Computed values

1. triclinic CaSrN2H in No. 2: r2SCAN+SOC (remark: doubtful: it includes the strain energy of another functional's geometry) energy of mixing from Sr2N2H and Ca2N2H in the C2/c structure 10.05 meV/atom